* amorphous InGaZnO4, Ga atom (bonded to 4 O; 3.80 Å from the defect) at an O vacancy (charge +2; the missing O was bonded to 2 Ga and 1 Zn; nearest metals Ga at 1.6 Å, Zn at 1.9 Å, Zn at 2.5 Å, Ga at 2.8 Å and Zn at 3.1 Å): DFT-r2SCAN (remark: not checked against measurements; a learned potential made the glass; includes a lasting rearrangement of the glass; without the cell's charged background, about 0.2 eV higher per unit of positive charge; with the core hole its sign may differ) initial-state Ga 1s binding-energy shift (relative to its element's mean in the defect-free film) 0.21 eV, initial-state Ga 1s binding-energy shift (relative to the same atom without the defect) 0.23 eV
* amorphous Ga2O3, Ga atom (bonded to 5 O; 3.46 Å from the defect) at interstitial H (charge -1; as H on metal; nearest metals Ga at 1.5 Å, Ga at 2.3 Å, Ga at 3.0 Å, Ga at 3.4 Å and Ga at 3.5 Å): DFT-r2SCAN (remark: not checked against measurements; a learned potential made the glass; usually not the lowest form at this charge; includes a lasting rearrangement of the glass; without the cell's charged background, about 0.2 eV higher per unit of positive charge; with the core hole its sign may differ) initial-state Ga 1s binding-energy shift (relative to its element's mean in the defect-free film) 0.23 eV, initial-state Ga 1s binding-energy shift (relative to the same atom without the defect) 0.13 eV
* non-crystalline In–Ga–Zn oxide with [In]:[Ga]:[Zn] = 2:3:1, Ga atom (bonded to 4 O and 1 H; to 4 O without the defect; 1.75 Å from the defect) at an O vacancy holding one H (charge -1; as H on metal; the missing O was bonded to 1 In and 2 Ga; nearest metals Ga at 1.6 Å, Ga at 2.2 Å, In at 2.5 Å, Ga at 2.7 Å and Ga at 3.5 Å): DFT-r2SCAN (remark: not checked against measurements; a learned potential made the glass; it may ionize in a larger cell; metals trap two of the electrons, and in HSE06 such forms are almost never as stable as charge +1; without the cell's charged background, about 0.2 eV higher per unit of positive charge; with the core hole its sign may differ) initial-state Ga 1s binding-energy shift (relative to its element's mean in the defect-free film) 0.65 eV, initial-state Ga 1s binding-energy shift (relative to the same atom without the defect) 0.40 eV
* amorphous In-Ga-Zn oxide (In:Ga:Zn = 1:4:1), Ga atom (bonded to 4 O; 3.62 Å from the defect) at an O vacancy (charge +2; the missing O was bonded to 1 In and 2 Ga; nearest metals In at 2.2 Å, Ga at 2.7 Å, Ga at 2.8 Å, In at 3.3 Å and Ga at 3.5 Å): DFT-r2SCAN (remark: not checked against measurements; a learned potential made the glass; without the cell's charged background, about 0.2 eV higher per unit of positive charge; with the core hole its sign may differ) initial-state Ga 1s binding-energy shift (relative to its element's mean in the defect-free film) 0.31 eV, initial-state Ga 1s binding-energy shift (relative to the same atom without the defect) 0.15 eV
* non-crystalline In–Ga–Zn oxide with [In]:[Ga]:[Zn] = 4:2:3, Ga atom (bonded to 4 O; 3.65 Å from the defect) at an O vacancy holding one H (charge -1; as H on metal; the missing O was bonded to 2 In and 1 Ga; nearest metals Ga at 1.7 Å, In at 2.1 Å, Zn at 2.7 Å, In at 3.4 Å and Zn at 3.5 Å): DFT-r2SCAN (remark: not checked against measurements; a learned potential made the glass; it may ionize in a larger cell; metals trap two of the electrons, and in HSE06 such forms are almost never as stable as charge +1; includes a lasting rearrangement of the glass; without the cell's charged background, about 0.2 eV higher per unit of positive charge; with the core hole its sign may differ) initial-state Ga 1s binding-energy shift (relative to its element's mean in the defect-free film) 0.22 eV, initial-state Ga 1s binding-energy shift (relative to the same atom without the defect) 0.03 eV
* amorphous In-Ga-Zn oxide (In:Ga:Zn = 1:2:1), Ga atom (neighbours O at 1.81, 1.86 and 1.88 Å; H at 1.58 Å; nearest metal In at 3.04 Å; 1.58 Å from the defect) at an O vacancy holding one H (charge -1; as H on metal; the missing O was bonded to 1 In and 2 Ga; nearest metals Ga at 1.9 Å, In at 2.5 Å, Ga at 2.7 Å, In at 3.0 Å and In at 3.6 Å): DFT-r2SCAN (remark: not checked against measurements; a learned potential made the glass; metals trap two of the electrons, and in HSE06 such forms are almost never as stable as charge +1; includes a lasting rearrangement of the glass; without the cell's charged background, about 0.2 eV higher per unit of positive charge; with the core hole its sign may differ) initial-state Ga 1s binding-energy shift (relative to its element's mean in the defect-free film) -0.08 eV, initial-state Ga 1s binding-energy shift (relative to the same atom without the defect) -0.08 eV
* amorphous In-Ga-Zn oxide (In:Ga:Zn = 1:3:2), Ga atom (bonded to 4 O; 3.96 Å from the defect) at an O vacancy (charge +2; the missing O was bonded to 2 In and 2 Zn; nearest metals In at 2.0 Å, In at 2.2 Å, Zn at 2.7 Å, Zn at 3.2 Å and Zn at 3.7 Å): DFT-r2SCAN (remark: not checked against measurements; a learned potential made the glass; without the cell's charged background, about 0.2 eV higher per unit of positive charge; with the core hole its sign may differ) initial-state Ga 1s binding-energy shift (relative to its element's mean in the defect-free film) 0.05 eV, initial-state Ga 1s binding-energy shift (relative to the same atom without the defect) -0.06 eV
* amorphous In-Ga-Zn oxide (In:Ga:Zn = 1:1:2), Ga atom (neighbours O at 1.78, 1.87, 1.87 and 1.90 Å; nearest metal Ga at 2.81 Å), defect-free, quenched sample 1: DFT-r2SCAN (remark: not checked against measurements; a learned potential made the glass) initial-state Ga 1s binding-energy shift (relative to its element's mean in the defect-free film) -0.01 eV
* non-crystalline In–Ga–Zn oxide with [In]:[Ga]:[Zn] = 2:2:1, Ga atom (bonded to 4 O; 2.45 Å from the defect) at interstitial H (charge -1; as H on metal; nearest metals In at 1.7 Å, Ga at 2.5 Å, Ga at 2.6 Å, Ga at 3.3 Å and Ga at 3.3 Å): DFT-r2SCAN (remark: not checked against measurements; a learned potential made the glass; the structure isn't a minimum in HSE06; usually not the lowest form at this charge; without the cell's charged background, about 0.2 eV higher per unit of positive charge; with the core hole its sign may differ) initial-state Ga 1s binding-energy shift (relative to its element's mean in the defect-free film) -0.07 eV, initial-state Ga 1s binding-energy shift (relative to the same atom without the defect) -0.11 eV
* amorphous In-Ga oxide (In:Ga = 1:5), Ga atom (bonded to 4 O; to 5 O without the defect; 3.27 Å from the defect) at an O vacancy (charge +2; the missing O was bonded to 1 In and 3 Ga; nearest metals In at 2.0 Å, Ga at 2.2 Å, Ga at 2.4 Å, Ga at 2.8 Å and Ga at 3.3 Å): DFT-r2SCAN (remark: not checked against measurements; a learned potential made the glass; includes a lasting rearrangement of the glass; without the cell's charged background, about 0.2 eV higher per unit of positive charge; with the core hole its sign may differ) initial-state Ga 1s binding-energy shift (relative to its element's mean in the defect-free film) 0.16 eV, initial-state Ga 1s binding-energy shift (relative to the same atom without the defect) 0.03 eV
* amorphous In-Ga oxide (In:Ga = 3:1), Ga atom (bonded to 4 O; 3.23 Å from the defect) at interstitial H (charge +1; as a hydroxyl; nearest metals In at 2.5 Å, In at 2.7 Å, In at 2.7 Å, In at 2.9 Å and In at 3.0 Å): DFT-r2SCAN (remark: not checked against measurements; a learned potential made the glass; includes a lasting rearrangement of the glass; without the cell's charged background, about 0.2 eV higher per unit of positive charge; with the core hole its sign may differ) initial-state Ga 1s binding-energy shift (relative to its element's mean in the defect-free film) 0.20 eV, initial-state Ga 1s binding-energy shift (relative to the same atom without the defect) -0.07 eV
* amorphous ternary oxide containing gallium and zinc in a mole ratio of 1 to 2, Ga atom (bonded to 4 O; 2.87 Å from the defect) at interstitial H (charge -1; as H on metal; nearest metals Ga at 1.6 Å, Zn at 1.8 Å, Zn at 2.8 Å, Ga at 2.9 Å and Ga at 2.9 Å): DFT-r2SCAN (remark: not checked against measurements; a learned potential made the glass; usually not the lowest form at this charge; without the cell's charged background, about 0.2 eV higher per unit of positive charge; with the core hole its sign may differ) initial-state Ga 1s binding-energy shift (relative to its element's mean in the defect-free film) 0.29 eV, initial-state Ga 1s binding-energy shift (relative to the same atom without the defect) -0.12 eV
* non-crystalline In–Ga–Zn oxide with [In]:[Ga]:[Zn] = 2:1:3, Ga atom (bonded to 5 O; 2.45 Å from the defect) at interstitial H (charge -1; as a hydroxyl; nearest metals Ga at 2.4 Å, Zn at 2.5 Å, Zn at 2.5 Å, In at 2.5 Å and Zn at 2.6 Å): DFT-r2SCAN (remark: not checked against measurements; a learned potential made the glass; it may ionize in a larger cell; metals trap two of the electrons, and in HSE06 such forms are almost never as stable as charge +1; includes a lasting rearrangement of the glass; without the cell's charged background, about 0.2 eV higher per unit of positive charge; with the core hole its sign may differ) initial-state Ga 1s binding-energy shift (relative to its element's mean in the defect-free film) 0.13 eV, initial-state Ga 1s binding-energy shift (relative to the same atom without the defect) 0.22 eV